First-principles data

Cu<sub>4</sub>BaP<sub>2</sub> (space group R-3m) was studied in HSE06, where its volume equals 17 Å³/atom.
Within HSE06, ScNbCo4 (space group F-43m) (remark: without LO-TO splitting) is found to have a highest zone-center phonon frequency of 348 cm-1.
Ti<sub>2</sub>CSb (space group R-3m) was studied in MS1, where its volume equals 15 Å³/atom.
Ga<sub>2</sub>CuAgO<sub>4</sub> (space group P-6m2) (at 4.5 GPa) was studied in MACE-MPA-0 (machine-learned potential), where its lowest optical phonon at the zone centre (negative if imaginary) equals 46.18 cm⁻¹.
Within HSE06, rock-salt MgSe (space group Fm-3m) is found to have a calculated band gap of 2.7 eV. In experiments on MgSe (zinc blende, F-43m), the band gap is 4.05 eV (300 K).
Pb<sub>2</sub>ZnMgBr<sub>8</sub> (space group C2/m) (-4.5% uniaxial strain along [010]) was studied in HSE06+D3(BJ) (remark: without LO-TO splitting), where its highest zone-center phonon frequency equals 253 cm-1.
KHI<sub>2</sub> (space group I4/mcm) (+3% biaxial strain in the (001) plane, other dimensions held) was studied in GGA-PBEsol (remark: without LO-TO splitting), where its highest zone-center phonon frequency equals 855 cm-1.
BiSAt (space group P2<sub>1</sub>/m) was studied in GGA-PBEsol, where its calculated band gap equals 1.3 eV.
CaLaAgSe3 (space group P21/m) was studied in TASK, where its calculated smallest direct gap equals 2.168 eV.
AlSc<sub>3</sub>N<sub>4</sub> (space group Pm-3m) (-0.75% uniaxial strain along [001]) was studied in HSE06, where its calculated smallest direct gap equals 1.417 eV, its energy relative to the unstrained cell equals 0.717 meV/atom and its uniaxial stress, positive in tension equals -2.814 GPa.
NbScO<sub>4</sub> (space group Cmc2<sub>1</sub>) (+2.4% biaxial strain in the (001) plane) was studied in HSE06+BSE, where its binding energy of the lowest direct exciton equals 0.560 eV and its refractive index at 589 nm with excitons equals 2.285.
BaMgSe2 (space group Cmcm) (on the lattice of BaMgS2) was studied in SOGGA, where its lowest optical phonon at the zone centre (negative if imaginary) equals -56.40 cm⁻¹.
Al<sub>2</sub>NiIr<sub>2</sub>FeTi<sub>2</sub> (space group P-4m2) was studied in GGA-PBEsol, where its elastic constant C33 equals 294.1 GPa, its elastic constant C44 equals 127.3 GPa, its Poisson's ratio (Hill average) equals 0.316, its longitudinal speed of sound in a polycrystal equals 5.814 km/s, its transverse speed of sound in a polycrystal equals 3.015 km/s and its elastic Debye temperature equals 425.5 K.
Within r²SCAN, Pd<sub>2</sub>ZrCa (space group P4/mmm) (remark: doubtful) is found to have a mean Fermi velocity of 4.630 10⁵ m/s.
Within HSE06, Zn<sub>2</sub>Mg<sub>2</sub>S<sub>3</sub>Te (space group P3m1) is found to have a volume of 24 Å³/atom.
Ga<sub>3</sub>In<sub>4</sub>Sb<sub>3</sub>As<sub>4</sub> (space group R3m) was studied in GAM, where its formation energy equals -0.1 eV/atom.
AlGa<sub>4</sub>N<sub>5</sub> (space group R3m) was studied in PET-MAD-S 1.6+D3(BJ) (machine-learned potential), where its bulk modulus equals 196 GPa.
Be<sub>4</sub>TeSe<sub>3</sub> (space group Amm2) was studied in r²SCAN, where its mean distance from Te to its 4 nearest neighbours equals 2.396 Å.
Within GGA-PBEsol, CuMoTi (space group P4/nmm) (+0.75% biaxial strain in the (100) plane) is found to have a volume of 14 Å³/atom.
Within GGA-PBEsol, MnS<sub>2</sub> (space group Pa-3) is found to have a density of states within about 0.4 eV of the Fermi level of 0.631 states/eV per atom, a spin polarisation near the Fermi level of -94.45 % and a largest spin moment on one atom of 1.066 μB. In experiments on MnS2 (pyrite, Pa-3), the ordered moment is 5 μB (for Mn).
Within r²SCAN, ZnCsP (space group P6<sub>3</sub>/mmc) is found to have a mean electron effective mass of 0.37 m_e.
ThBaRb<sub>2</sub>Te<sub>4</sub> (space group P2/m) was studied in HSE06, where its calculated smallest direct gap equals 2.021 eV.
Sc<sub>2</sub>RbCsO<sub>4</sub> (space group P-6m2) was studied in HISS, where its calculated band gap equals 4.8 eV.
RhIr7 (space group Fm-3m) was studied in BEEF-vdW, where its Poisson's ratio (Hill average) equals 0.234, its longitudinal speed of sound in a polycrystal equals 5.351 km/s, its transverse speed of sound in a polycrystal equals 3.153 km/s and its elastic Debye temperature equals 425.7 K.